The W_Al defect in ordered Sc₀.₁₂₅Al₀.₈₇₅N (space group Cm, no. 8) (an ordered alloy, on the 2a site with 4 N neighbours at a mean 1.91 Å) was studied in r2SCAN with HSE06 band edges (remark: spin-orbit coupling matters here, and is left out; less sure for a partly filled d or f shell; the host's gap may be too narrow), where its (+2/+1) level relative to the valence band maximum equals 2.58 eV, its (+2/+1) level's depth below the conduction band minimum equals 2.77 eV, its (+1/0) level relative to the valence band maximum equals 3.72 eV, its donor ionization energy (+1/0) equals 1.63 eV, its acceptor ionization energy (0/-1) equals 4.50 eV and its (0/-1) level's depth below the conduction band minimum equals 0.84 eV. The Oᵢ-Hᵢ complex in monoclinic HfO₂ (space group P2₁/c, no. 14) (charge 0, spin 1/2, about C1 symmetry, nucleus: O with 1 O at 2.02 Å, 3 Hf at 2.18 to 2.19 Å and 1 H at 2.28 Å, with the most spin) was studied in HSE (remark: this charge is never the stable one), where its isotropic ¹⁷O HFCC equals -47.8 MHz, its ¹⁷O axial hyperfine parameter b with A∥ = a + 2b equals -112 MHz, its ¹⁷O quadrupolar coupling constant CQ equals -10.1 MHz, its electric field gradient asymmetry parameter equals 0.19, its net unpaired spin inside the atomic Voronoi polyhedron equals 0.678 electrons and its s-orbital spin population in the atom's PAW sphere equals 0.011 electrons. Within r²SCAN, an O atom (bonded to 2 In and 2 Zn; 3.71 Å from the defect) at interstitial H (charge -1; as a hydroxyl; nearest metals In at 2.2 Å, Zn at 2.4 Å, Zn at 2.5 Å, In at 2.5 Å and In at 2.9 Å) in a-InGaZnO (In:Ga:Zn = 5:1:6) (remark: such values missed their lab check; a learned potential made the glass; metals trap two of the electrons, and in HSE06 such forms are almost never as stable as charge +1; includes a lasting rearrangement of the glass) is found to have an electric quadrupole coupling constant C_Q of the O-17 nucleus of 2.48 MHz and a quadrupolar asymmetry parameter ηQ of 0.26. Within r²SCAN, an O atom (bonded to 1 In, 1 Ga and 1 Zn; 2.73 Å from the defect) at interstitial H (charge -1; as H on metal; nearest metals Zn at 1.6 Å, In at 2.1 Å, Zn at 2.6 Å, Zn at 2.7 Å and Zn at 3.1 Å) in a-InGaZnO (In:Ga:Zn = 3:1:2) (remark: such values missed their lab check; a learned potential made the glass; usually not the lowest form at this charge) is found to have an electric quadrupole coupling constant C_Q of the O-17 nucleus of 4.26 MHz and a quadrupolar asymmetry parameter ηQ of 0.47. Within r2SCAN-D4//ωB97X-D3(BJ), the gas-phase dissociative electron attachment e⁻ + TaCl4(SMe) → TaCl3(SMe)⁻ + Cl (remark: not checked against measurements) is found to have a 0 K thermochemical limit for the reaction of 2.32 eV. Al-terminated C2/m CuAl(001) with one adsorbed F atom per cell (cut with its top layer 0.22 Å above the next (Al) layer, termination variant 1, 146 Å² surface cell, cell with β = 125°) was studied in LAK + Boltzmann transport (remark: the same calculation in r2SCAN missed its lab check on pure metals; the bare face reconstructs in this cell), where its fraction of drift momentum lost in surface scattering, 1 - p (0 if specular) equals 0.604, its Δρ·d per surface, thick-film limit, averaged over current directions equals 14.21 μΩ cm nm, its surface-scattering contribution to the resistivity–thickness product per surface, thick-film limit, current along [010] equals 10.22 μΩ cm nm, its surface-scattering contribution to the resistivity–thickness product per surface, thick-film limit, current along [100] equals 18.18 μΩ cm nm, its diffuse scattering cross-section per defect, σ_diff equals 4.8 Å² and its Δ(ρt) relative to the clean surface, per defect per nm² equals 1.13 μΩ cm nm. An In atom (neighbours O at 2.04, 2.09, 2.10, 2.11 and 2.26 Å; nearest metal Zn at 2.85 Å; 6.44 Å from the defect) at an O vacancy holding one H (charge 0; as H on metal; the missing O was bonded to 2 Ga and 2 Zn; nearest metals Ga at 1.7 Å, Zn at 2.5 Å, Ga at 2.9 Å, In at 3.3 Å and Zn at 3.5 Å) in underdense amorphous InGaZnO₄ of density 5.24 g/cm³ was studied in LAK on r2SCAN geometries (remark: not checked against measurements; a learned potential made the glass; the isotropic part lacks core polarization; this form is never the stable one in HSE06), where its isotropic ¹¹⁵In HFCC equals 51.6 MHz, its principal ¹¹⁵In hyperfine coupling constant of least magnitude equals 47.8 MHz, its ¹¹⁵In HFCC (intermediate-magnitude principal component) equals 48.9 MHz and its largest-magnitude eigenvalue of the In-115 hyperfine matrix equals 58.3 MHz. Within transition-state theory on r2SCAN+rVV10 with rev-vdW-DF2's prefactor, a single Rh atom adsorbed on the bare (001) surface of W₂N in the tetragonal β-Mo₂N structure (remark: this method missed its lab check on barriers; the slab's magnetism may be an artefact; the surface is metastable, as it has a lower form) is found to have a rate constant k_hop(25 °C) per path, easiest direction of 1.7e-07 s⁻¹, a rate constant k_hop(100 °C) per path, easiest direction of 0.0010 s⁻¹, a rate constant k_hop(250 °C) per path, easiest direction of 20 s⁻¹ and a rate constant k_hop(400 °C) per path, easiest direction of 4900 s⁻¹. The v_Si defect in 4H-SiC (on the hexagonal site of Si, net spin 2 μB at charge 0 and 3 μB at charge -1, in a metastable form at charge 0) was studied in HISS (remark: may be a broken-symmetry spin state; this method missed its lab check), where its acceptor ionization energy (0/-1) equals 1.73 eV and its (0/-1) level's depth below the conduction band minimum equals 1.95 eV. Within LAK on r2SCAN geometries, an O atom (bonded to 4 Zn; 3.63 Å from the defect) at interstitial H (charge -1; as a hydroxyl; nearest metals Zn at 2.4 Å, Zn at 2.5 Å, Zn at 2.5 Å, Zn at 2.6 Å and Zn at 2.7 Å) in amorphous In-Zn oxide (In:Zn = 1:5) (remark: such values missed their lab check; a learned potential made the glass; metals trap two of the electrons, and in HSE06 such forms are almost never as stable as charge +1; includes a lasting rearrangement of the glass) is found to have an electric quadrupole coupling constant C_Q of the O-17 nucleus of 1.45 MHz. O₂* dissociation to 2 O* on CH₂CHCH₂/Ir(111) at a coverage of 1.9 CH₂CHCH₂/nm² (1.03 nm² cell) was studied in RPBE//rev-vdW-DF2, where its energy barrier for the surface reaction from the adsorbed initial state equals 0.11 eV, its reverse Ea relative to isolated adsorbed products equals 2.12 eV and its difference in gas-referenced transition-state energy between the covered and clean surfaces (covered − clean) equals -0.07 eV. An O atom (neighbours Zn at 2.09 Å (which has 4 O), In at 2.10 Å (5 O), In at 2.12 Å (6 O), Zn at 2.16 Å (4 O); 2.45 Å from the defect) at an O vacancy holding one H (charge -1; as H on metal; the missing O was bonded to 1 In and 2 Zn; nearest metals Zn at 1.8 Å, Zn at 2.0 Å, In at 2.2 Å, In at 3.2 Å and Zn at 3.3 Å) in amorphous In-Zn oxide (In:Zn = 1:2) was studied in r²SCAN (remark: not checked against measurements; a learned potential made the glass; it may ionize in a larger cell; metals trap two of the electrons, and in HSE06 such forms are almost never as stable as charge +1; without the cell's charged background, about 0.2 eV higher per unit of positive charge; with the core hole its sign may differ), where its O 1s binding energy shift in the initial-state approximation, relative to the O mean in the pristine film equals 0.41 eV and its initial-state O 1s core-level shift (CLS) from the same atom's binding energy in the pristine structure equals 0.47 eV. Within optB88-vdW//rev-vdW-DF2, an adlayer of SiCl on Ru(0001) (1.02 nm² cell) (remark: at best metastable in rev-vdW-DF2) is found to have a ΔEf per adsorbate at θ = 12.8 nm⁻² (ref. SiH₄(g), HCl(g), H₂(g)) of -1.61 eV. Within r2SCAN+rVV10, Gd-substituted m-phase HfO₂ (P21/c) with a Gd cation fraction of 12.5% and a compensating O-vacancy fraction of 3.12% (clamped to the polar phase's (001) plane at 0% biaxial strain, in its own lowest orientation, one quasi-random Hf28Gd4O62 cell) is found to have a crystal volume per cation-sublattice site of 34.90 Å^3 and an average biaxial film stress σf (compressive negative) of -1.1 GPa. Within rev-vdW-DF2, solid In2(tmeda)(Me)6 (molecular crystal, space group P21/c, 2 formula units per primitive cell, hypothetical packing copied from the Ga analogue) (remark: this method missed its lab check on differences between like compounds; the real compound may be bridged, and far less volatile; this functional's sublimation energies depend on the pseudopotentials) is found to have an E_sub (no ZPE or thermal corrections) of 122.0 kJ/mol, a subl. enthalpy (298 K) of 115.3 kJ/mol, an intermolecular cohesive energy (molecules fixed in their crystal conformation) of 143.6 kJ/mol and a conformational energy change from the in-crystal to the relaxed gas-phase geometry of -21.6 kJ/mol. Within LDA, TiO₂:Hf (rutile, 1 Hf_Ti in 8 f.u.) ((101) film clamped to the lattice of MoO2, space group P1) (remark: not checked against measurements; for one orientation of the dopants) is found to have a strain energy relative to the unstrained cell of 70.7 meV per formula unit, an average in-plane stress (tensile positive) of 9.5 GPa, an in-plane misfit strain from the basal lattice constant (tensile positive) of 4.96 % and an in-plane strain ε∥ applied via c (> 0 for tension) of -6.68 %. Within r2SCAN+rVV10, a rearranged form of α-cristobalite SiO2(101) with NH2, after replacing 3.7 NH2 per nm² by Cl (1.63 nm² cell) (remark: the surface is metastable, as it has a lower form) is found to have a ΔE_vac vs. the unmodified surface (referenced to the potential deep in the slab) of 1.72 eV. C on O's site in cubic Sc2O3 (space group Ia-3) was studied in HSE (remark: the host's gap may be too narrow), where its (+2/+1) level relative to the valence band maximum equals 3.04 eV, its (+2/+1) level's depth below the conduction band minimum equals 2.68 eV, its (-1/-2) level relative to the valence band maximum equals 3.89 eV and its (-1/-2) level's depth below the conduction band minimum equals 1.83 eV. An O atom (bonded to 3 In and 1 Zn; 3.56 Å from the defect) at an O vacancy (charge 0; the missing O was bonded to 3 In; nearest metals In at 2.0 Å, In at 2.1 Å, In at 2.3 Å, In at 2.9 Å and Zn at 3.2 Å) in a-InGaZnO (In:Ga:Zn = 10:1:1) was studied in LAK on r2SCAN geometries (remark: such values missed their lab check; a learned potential made the glass; it may ionize in a larger cell), where its electric quadrupole coupling constant C_Q of the O-17 nucleus equals -2.63 MHz. The band of the N-H stretch of weakly hydrogen-bonded NH bonded to two Si (one mode per cell) at the reacting site before the step N-MoF5* + NH3 → N-MoF4(NH2)* + HF (earlier: MoF6 binds at N-H and loses F as HF; one surface proton had also moved) on β-Si₃N₄(0001) with surface densities of 6.0 nm⁻² for NH₂ and 6.0 nm⁻² for NH (1.5 nm² cell) was studied in GGA-PBEsol, where its average length of the stretching bonds equals 1.043 angstrom. Within binary-encounter-Bethe (BEB) theory on Hartree-Fock orbitals with an ωB97M-V threshold, gaseous OsF5 (name: osmium pentafluoride) (remark: not checked against measurements; Hartree-Fock's electronic state may differ from DFT's) is found to have a total ionization cross section at an incident electron energy of 200 eV of 7.71 Å², a total ionization cross section at an incident electron energy of 500 eV of 5.26 Å² and a total ionization cross section at an incident electron energy of 1000 eV of 3.40 Å². a free pair of neutral sodium and chlorine atoms (lowest electronic state found, relative to the separate atoms) was studied in scalar-relativistic Hartree-Fock (remark: not checked against measurements), where its interatomic potential energy U(r) at r = 0.4 Å equals 910.7 eV, its interatomic potential energy U(r) at r = 0.45 Å equals 699.8 eV, its interatomic potential energy U(r) at r = 0.5 Å equals 526.9 eV, its interatomic potential energy U(r) at r = 0.6 Å equals 294.9 eV, its interatomic potential energy U(r) at r = 0.7 Å equals 173.1 eV and its interatomic potential energy U(r) at r = 0.8 Å equals 107.5 eV. Within r2SCAN+rVV10, Ta(NtBu)(NEt2)3 adsorbed on bare MgO(100) (coverage 0.57 per nm², intact) (remark: not checked against measurements) is found to have a ΔE_ads (negative means binding) of -1.15 eV. Within PBEsol ΔSCF on r2SCAN+rVV10 geometries, a C atom (in C4H12N, which has no bond to the surface; bonded to 2 H, N and C) of reacted BuNH2 (turned into C4H12N (with H from the slab, with no bond to the surface)) on hydroxylated anatase TiO2(001), with 4.7 terminal OH per nm² (coverage 0.78 per nm²) (remark: not checked against measurements; the real surface's full reconstruction is left out; other products may be lower) is found to have a core-level C 1s binding-energy shift (relative to C bonded to 2 H, N and C in gaseous BuNH2) of 0.84 eV.